Computed values

Compound & System & Functional & Si–O distance to the leaving group [Å] & Magnitude of the imaginary wavenumber [cm-1] & Bond-forming Si–F distance [Å] & Angle θ between the incipient bond and the bond to the leaving group (LG) [°] \\
\hline
first activated complex in the rupture of the Si-O bond of the SiO$_{2}$ model cluster Si(OH)F$_{2}$-OSiH$_{3}$ by the combined action of HF and H$_{3}$O⁺ in aqueous medium & 3 further explicit waters, etchant at 1 mol/L, its parts already together, associative path; at this point: Si-F forms and H transfer & B3LYP-D4/C-PCM & 1.602 & 188 & 2.314 & 80 \\